Computed values

compound, symmetry, method, longitudinal speed of sound in a polycrystal [km/s], transverse speed of sound in a polycrystal [km/s], elastic Debye temperature [K]
orthorhombic B1 Ni1 Ti1, Cmcm, GGA-PBEsol, 8.087, 4.758, 723.0